Simulation summary

- NbIr2Rh (space group P4/mmm), neutral rhodium on the iridium site (RhIr), 32-atom supercell, referenced to the pure elements: HSE06 (remark: doubtful: it includes the strain energy of another functional's geometry) E_form 0.11 eV
- Hf5In (space group P4/mmm), Ti substituting for Hf (site 3 of 3), 1 in 20: r2SCAN+SOC density of states N(E) averaged over approximately EF ± 0.4 eV 1.000 states/eV per atom
- FeCo2Pt (space group P4mm), (110)-oriented surface, 3.7 Å thin film: PBEsol surface energy σ 2.59 J m-2
- TaW2Mo (space group Fm-3m): AM05 density of states N(E) averaged over approximately EF ± 0.4 eV 0.446 states/eV per atom
- GaB4P5 (space group Imm2), neutral fluorine interstitial (F_i), 30-atom supercell, referenced to the pure elements: SevenNet-l3i5 (machine-learned potential) E_form -0.79 eV
- Fe2Co3Ge (space group P-3m1), neutral cobalt on the iron site (CoFe), 36-atom supercell, referenced to the pure elements: PBEsol (remark: doubtful) E_form 0.24 eV
- Pb2Cd6Se5Te3 (space group P1): HSE06 calculated widest band gap in the vicinity of the Fermi level 1.493 eV, calculated E_LUMO − E_HOMO 1.493 eV
- MoO3-II (space group P21/m), Sn substituting for Mo, 1 in 8: vdW-DF (remark: doubtful: it includes the strain energy of another functional's geometry) ΔE_sub 6.75 eV
- Ta4NbMo5 (space group P4/mmm), (110)-oriented surface, 4.5 Å thin film: vdW-DF2 WF 4.27 eV
- In7GeN6As2 (space group P1), closely spaced dopants: r2SCAN minimum Ge–Ge separation 3.806 Å
- Ca4Ag3Ge (space group R-3m), neutral silver on the germanium site (AgGe), 32-atom simulation cell: HSE06 density of states N(E) averaged over approximately EF ± 0.4 eV 0.383 states/eV per atom
- Nb2CoSi2 (space group C2/m), (001)-oriented surface, 15.9 Å thin film: HSE06 (remark: doubtful: it includes the strain energy of another functional's geometry) surface energy σ 2.55 J m-2
- Pt2Pd6AsP (space group Cm): LAK density of states N(E) averaged over approximately EF ± 0.4 eV 0.441 states/eV per atom
- Sr2CuSi (space group R3m), (11-20) surface, 8.3 Å film: MS-B86bl density of states N(E) averaged over approximately EF ± 0.2 eV 0.674 states/eV per atom
- Nb2CSb (space group R-3m): r2SCAN density of states N(E) averaged over approximately EF ± 0.4 eV 0.619 states/eV per atom
- tetragonal scheelite BiVO4 (space group I41/a), arsenic substitutional on vanadium (As_V), on 1 of 4 sublattice sites: r2SCAN (remark: doubtful: it includes the strain energy of another functional's geometry) ΔE_sub 4.08 eV
- hcp Hf (space group P63/mmc), (0001) surface, 15.0 Å film: r2SCAN density of states N(E) averaged over approximately EF ± 0.2 eV 1.009 states/eV per atom
- trirutile NiTa2O6, (100)-oriented surface, 7.1 Å thin film: HSE06 calculated E_gap 3.87 eV
- YZnGa3, slab model of the (100) surface, ca. 8 Å thick: LDA WF 4.41 eV
- Mg4ZnCd5Se8Te2 (space group Cm): PBEsol average distance between Zn and its 4 nearest neighbours 2.499 Å, average distance between Cd and its 4 nearest neighbours 2.642 Å
- SrAg3Ga4 (space group P4/mmm): PBEsol atomic volume 20.5 Å³ per atom
- Mg2CdTe3 (space group Cc), bismuth substitutional on tellurium (BiTe) (site 1 of 3), on 1 of 18 sublattice sites: PBEsol ΔE_sub 2.32 eV
- KMnSbI6 (space group P312), (11-20) surface, 3.8 Å film: HISS (remark: doubtful: a label or description may not fit the structure that was computed) calculated E_gap 2.48 eV
- HfCo5 (space group F-43m): HISS (remark: doubtful: the run may have ended in a false, metastable or unconverged electronic or spin state) spin polarization near the Fermi level -31.37 %, maximum atom-resolved spin moment 1.843 Bohr magnetons
- EuPd3, slab model of the (111) surface, roughly 7 Å in thickness, outermost Eu sites occupied by Y: PBEsol density of states N(E) averaged over approximately EF ± 0.2 eV 1.262 states/eV per atom, spin polarization near the Fermi level 62.58 %, maximum atom-resolved spin moment 6.394 Bohr magnetons
- Mg3Pt7, slab model of the (100) surface, slab thickness ca. 14 Å, Miller indices {110} in the underlying cubic lattice, In substitution at the outermost Mg positions: MS1 WF 4.50 eV
- Mo3Pt2Cu3 (space group P-4m2), gallium substitutional on platinum (GaPt) (next to 8 Cu and 4 Mo), on 1 of 8 sublattice sites: HSE06 ΔE_sub 0.72 eV
- In2B2Sb3As (space group Cm): v2-sregTM density of states N(E) averaged over approximately EF ± 0.4 eV 0.183 states/eV per atom
- AuAg2In (space group P4/mmm), lead substitutional on indium (PbIn), on 1 of 8 sublattice sites: HSE12s density of states N(E) averaged over approximately EF ± 0.4 eV 0.279 states/eV per atom
- Mg3Y3Au2Ga (space group P-62m): MACE-MPA-0 (machine-learned potential) Hill-averaged shear modulus GH 26.22 GPa, Hill-averaged Young's modulus 69.39 GPa, single-crystal elastic constant C11 92.39 GPa, single-crystal elastic constant C12 41.83 GPa, single-crystal elastic constant C13 59.38 GPa, single-crystal elastic constant C33 83.09 GPa
- VNi2Al (space group Fm-3m), Hg substituting for Al, 1 in 8: LDA (remark: doubtful: it includes the strain energy of another functional's geometry) ΔE_sub 1.55 eV
- Ag2HgSiSeTe3 (space group Cm), (010)-oriented surface, 13.1 Å thin film: HSE06 CBM depth below vacuum 4.32 eV